First-principles data

a-Si3N4 with 4.3 NH2/nm² and 4.3 NH/nm², reaction N-H* + HBpin → N-B(pin)* + H2 (HBpin = pinacolborane), A = 1.16 nm², P = 10 Pa by transition-state theory on rev-vdW-DF2//r²SCAN+rVV10 (remark: this method missed its lab check on sticking probabilities; its edge-sharing tetrahedra may be unusually reactive; one patch of a glass that a learned potential made; the slab has a lower form) → log10 of the net rate per site in s⁻¹, ignoring competing reactions (150 °C) -3.2, log10 of the net rate per site in s⁻¹, ignoring competing reactions (250 °C) -3.0, log10 of the net rate per site in s⁻¹, ignoring competing reactions (350 °C) -2.8, log10 of the net rate per site in s⁻¹, ignoring competing reactions (450 °C) -2.6